DFT results

Formula; Symmetry; Case; Functional; Shortest Ge–S bond length, q = +2 [angstrom]; Δr(Ge) from the lattice site, q = +2 [angstrom]
Zn4SeS3; P-43m; Ge on Zn's site, an ordered alloy; r2SCAN; 2.26; 0.05